Simulation summary

r2SCAN predicts that a tungsten-for-hafnium substitution (WHf) in o-hafnium oxide [Pca2_1, no. 29] (net spin moment: 1 μB for charge -5, 0 μB for charge -6) (remark: one charge is never the lowest (negative U); the same atoms are lower as another defect; an unsure charge correction; one charge would lose its carrier to a band; such barriers missed their lab check, and real ones can be far lower) has a classical electron trapping barrier from configuration-coordinate potential energy curves, defect charge -5 before capture of 0.42 eV and a ΔEb for e⁻ capture (Marcus), initial charge state -5 of 0.28 eV.